Simulation summary

SiGe (F-43m) with O on 1.56% of the Ge sites (3.7×10²⁰ cm⁻³), ordered alloy, periodic array of neutral dopants, at the undoped r2SCAN lattice, site symmetry mm2 by r²SCAN (remark: not checked against measurements) → fractional lattice constant change divided by dopant number density -4.91 Å3, calculated shift in band-gap energy when only the dopants' lattice strain is included -0.008 eV